Computed values

With HSE06 hybrid DFT, we obtain for Cl substituting for O (site 2 of 6) in Ca4LaB3O10 [Cm] (1 in 20) an a-axis length of 8.473 Å, a unit-cell edge length b of 15.65 Å, a c-axis lattice parameter of 3.723 Å, a mean dopant–nearest-neighbour distance of 2.415 Å and a change in average atomic volume of 4.050 %.
Calculations on a substitutional Ge impurity at the Sn site (Ge_Sn) (site 2 of 2) in AgSn4Sb5 [I4/mmm, tetragonal] (on 1 of 20 sublattice sites) with HSE06 hybrid DFT (remark: doubtful: the cells may differ in a second way, such as a distortion that only some of them made, so their differences needn't come from the stated change) yield a density of states N(E) averaged over approximately EF ± 0.4 eV of 0.410 states/eV per atom.